First-principles data

LDA on rescaled PBEsol geometries gives the step along [011] on the (100) surface of Ir in Fm-3m (unreconstructed, one layer high, from the vicinal (5 -1 1) surface with terraces 6.8 Å wide) (remark: the same calculation in r2SCAN+rVV10 missed its lab check) a ledge formation energy per edge repeat unit of 228 meV and a step energy per unit length of 84.4 meV/Å.
LDA on rescaled PBEsol geometries predicts that the close-packed steps (A and B in turn) on the (0001) surface of Ru in P63/mmc (unreconstructed, one layer high, from the vicinal (0 1 -1 12) surface with terraces 14.0 Å wide, mean of two alternating steps) (remark: the same calculation in r2SCAN+rVV10 missed its lab check; not converged with the slab's thickness or the k-mesh) has a ledge formation energy per edge repeat unit of 642 meV and a step energy per unit length of 240.2 meV/Å.
RPBE on rescaled PBEsol geometries predicts that the step along [010] on the Al-terminated (100) surface of ruthenium monoaluminide in Pm-3m (unreconstructed, one layer high, from the vicinal (301) surface with terraces 8.9 Å wide, second lowest-energy edge termination in PBEsol at midway chemical potentials, whose least coordinated atom is Al with 8 neighbours, with 0.5 fewer Al atoms per period than the crystal and its terraces would have) (remark: the same calculation in r2SCAN+rVV10 missed its lab check) has an E_step per period (μ halfway between the pure-element limits) of 960 meV, a step energy per unit length at chemical potentials midway between the pure-element limits of 317.9 meV/Å, a step formation energy per period in the Ru-rich limit (μ_Ru of pure Ru) of 645 meV and a step formation energy per period in the Al-rich limit (μ_Al of pure Al) of 1275 meV.
LDA on rescaled PBEsol geometries predicts that the surface step with line direction [010] on the (100) plane of aluminium in Fm-3m (unreconstructed, one layer high, from the vicinal (501) surface with terraces 10.0 Å wide) (remark: the same calculation in r2SCAN+rVV10 missed its lab check; not converged with the slab's thickness or the k-mesh) has a ledge formation energy per edge repeat unit of 234 meV and a step energy per unit length of 58.6 meV/Å.
LDA on rescaled PBEsol geometries gives the A step, running along a close-packed direction and exposing a square microfacet, on N-terminated (111) terraces of titanium(III) nitride in Fm-3m (unreconstructed, one layer high, from the vicinal (335) surface with terraces 9.5 Å wide, second lowest-energy edge termination in PBEsol at midway chemical potentials, whose least coordinated atom is Ti with 3 neighbours, with 1.3 fewer N atoms per period than the crystal and its terraces would have) (remark: the same calculation in r2SCAN+rVV10 missed its lab check; the unreconstructed terrace may be unstable against steps) an E_step per period (μ halfway between the pure-element limits) of -847 meV, a step energy per unit length at chemical potentials midway between the pure-element limits of -286.6 meV/Å, a step formation energy per period in the Ti-rich limit (μ_Ti of pure Ti) of -3752 meV and a step formation energy per period in the N-rich limit (μ_N of pure N) of 2057 meV.
GGA-PBEsol gives the step along [1-10] on the (110) surface of Cu in Fm-3m (unreconstructed, one layer high, from the vicinal (5 5 -1) surface with terraces 8.9 Å wide) (remark: the same calculation in r2SCAN+rVV10 missed its lab check) a ledge formation energy per edge repeat unit of 7 meV and a step energy per unit length of 2.7 meV/Å.
LDA on rescaled PBEsol geometries gives the close-packed steps (A and B in turn) on the (0001) surface of Co in P63/mmc (unreconstructed, one layer high, from the vicinal (01-16) surface with terraces 6.4 Å wide, mean of two alternating steps) (remark: the same calculation in r2SCAN+rVV10 missed its lab check) a ledge formation energy per edge repeat unit of 503 meV and a step energy per unit length of 207.0 meV/Å.